{"formula": "CuNO3", "sg": "R-3c", "xc": "r²SCAN", "magnetic moment [μB per atom]": 0.00}
{"formula": "W4(AsN2)(N3)23", "sg": "P1", "xc": "HSE06+D3", "magnetic moment [μB per atom]": 0.00}
{"formula": "monoclinic Ca₂O₉Sr₇", "sg": "P2/m", "xc": "r²SCAN", "magnetic moment [μB per atom]": 0.00}
{"formula": "rhombohedral C₅Hf₄Ta", "sg": "R-3m", "xc": "PBEsol", "magnetic moment [μB per atom]": 0.00}
{"formula": "Cu2Te", "sg": "C2/m", "xc": "r²SCAN", "magnetic moment [μB per atom]": 0.00}
{"formula": "monoclinic As₃Hf₃K₂P₄Pd₉", "sg": "Pm", "xc": "r²SCAN+rVV10", "magnetic moment [μB per atom]": 0.00}
{"formula": "Er10ZrCoNi7Bi11", "sg": "P1", "xc": "r²SCAN+rVV10", "remark": "4f moments left out", "magnetic moment [μB per atom]": 0.00}
{"formula": "RuOs", "sg": "P-6m2", "xc": "r²SCAN", "magnetic moment [μB per atom]": 0.00}